Calculated properties

Heusler MnCo₂Si (Fm3̄m, #225), Ir-on-Co substitution (Ir_Co), 1 out of 16 | PBEsol+DMFT | largest local d moment surviving at long times in the paramagnet: 3.336 μ_B | largest instantaneous d-shell magnetic moment: 3.530 μ_B
BaSO4 (Pnma), (100) surface, 13.3 Å film | HSE06 | average nearest-neighbor distance ⟨dNN⟩: 1.678 angstrom | separation of the film's two opposite outermost atomic planes: 11.71 angstrom | shortest interatomic distance: 1.452 angstrom